We ran r2SCAN on an O atom (of a hydroxyl; neighbours In at 2.21 Å (which has 6 O), In at 2.22 Å (5 O), In at 2.55 Å (4 O); H at 0.969 Å; 0.97 Å from the defect) at interstitial H (charge -1; as a hydroxyl; nearest metals In at 2.6 Å, Ga at 2.6 Å, In at 2.6 Å, In at 2.6 Å and Ga at 2.9 Å) in amorphous In-Ga-Zn-O (In:Ga:Zn = 3:2:1) (remark: such values missed their lab check; a learned potential made the glass; it may ionize in a larger cell; metals trap two of the electrons, and in HSE06 such forms are almost never as stable as charge +1) and found that its C_Q(¹⁷O) is -6.66 MHz and its asymmetry parameter η of the electric field gradient tensor is 0.15.
We ran r2SCAN+rVV10 on the reaction HF(g) → HF(surface, split or whole) on rearranged form of α-cristobalite SiO2(101) with NH2, after adsorbing 1.2 HF per nm² (1.63 nm² cell) (remark: not checked against measurements; the surface is metastable, as it has a lower form) and found that its mean ΔE_rxn from zero up to this coverage is -1.17 eV and its mean reaction energy between 0.6 nm⁻² and this coverage is -1.16 eV.